Calculated properties

According to r²SCAN, AuSb (Cm) has a formation energy of 0.0 eV atom⁻¹.